At the DFT (LDA) level, Ti2HfCN2 (Immm) (under 16 GPa) shows a DOS within ~0.2 eV of E_F of 0.317 states/eV per atom.
According to BLYP, CrGeTe2 (Pnnm) has a DOS within ~0.2 eV of E_F of 0.247 states/eV per atom, a spin polarization near the Fermi level of 99.09 % and a maximum spin magnetic moment on a single atom of 3.815 Bohr magnetons.